Calculated properties

At the r2SCAN level, LaNi2Si3 (I4/mmm) shows a bare intraband plasma frequency ħω_p of 4.01 eV, a lowest of the three principal unscreened plasma energies of 2.36 eV, an energy of the lowest plasmon mode of 15.50 eV, a solar absorptance α_s (opaque) of 46 %, a T_lum (film thickness 10 nm) of 34 % and a width of the hyperbolic frequency range of 0.00 eV. According to r2SCAN, PtAu2Sn2Bi2 (C2/m) has a bare intraband plasma frequency ħω_p of 6.36 eV, a lowest of the three principal unscreened plasma energies of 4.82 eV, an energy of the lowest plasmon mode of 10.23 eV, a −ε′/ε″ (633 nm) of 1.0, a solar absorptance α_s (opaque) of 23 % and a T_lum (film thickness 10 nm) of 19 %. According to r2SCAN+rVV10, LaSnOSe2 (P4/nmm) has a bare intraband plasma frequency ħω_p of 3.57 eV, a lowest of the three principal unscreened plasma energies of 0.22 eV, an energy of the lowest plasmon mode of 15.14 eV, an onset of interband transitions of 0.81 eV, a solar absorptance α_s (opaque) of 65 % and a T_lum (film thickness 10 nm) of 62 %. According to r2SCAN+rVV10, Ba3IrCl2 (C2/m) has a bare intraband plasma frequency ħω_p of 1.17 eV, a lowest of the three principal unscreened plasma energies of 1.05 eV, an energy of the lowest plasmon mode of 10.17 eV, a solar absorptance α_s (opaque) of 74 %, a T_lum (film thickness 10 nm) of 55 % and a width of the hyperbolic frequency range of 0.06 eV. According to r2SCAN, MgZr3Zn2 (P4/mmm) has a bare intraband plasma frequency ħω_p of 2.06 eV, an energy of the lowest plasmon mode of 14.77 eV, a solar absorptance α_s (opaque) of 43 %, a T_lum (film thickness 10 nm) of 17 %, a width of the hyperbolic frequency range of 0.00 eV and a mean imaginary part of the interband dielectric function from 800 to 2500 nm of 32. At the r2SCAN+rVV10 level, YAgTe2 (Amm2) shows a bare intraband plasma frequency ħω_p of 2.72 eV, a lowest of the three principal unscreened plasma energies of 0.43 eV, an energy of the lowest plasmon mode of 0.92 eV, an onset of interband transitions of 1.12 eV, a width of the transparency window above the plasmon of 0.20 eV and a solar absorptance α_s (opaque) of 64 %. At the r2SCAN level, ScAuIn2 (P4/mmm) shows a bare intraband plasma frequency ħω_p of 5.89 eV, a lowest of the three principal unscreened plasma energies of 5.60 eV, an energy of the lowest plasmon mode of 12.23 eV, a −ε′/ε″ (633 nm) of 0.17, a solar absorptance α_s (opaque) of 37 % and a T_lum (film thickness 10 nm) of 19 %. According to r2SCAN, CaPt2AlGe (P4/nmm) has a bare intraband plasma frequency ħω_p of 4.74 eV, a lowest of the three principal unscreened plasma energies of 4.11 eV, an energy of the lowest plasmon mode of 14.91 eV, a −ε′/ε″ (633 nm) of 0.85, a solar absorptance α_s (opaque) of 35 % and a T_lum (film thickness 10 nm) of 42 %.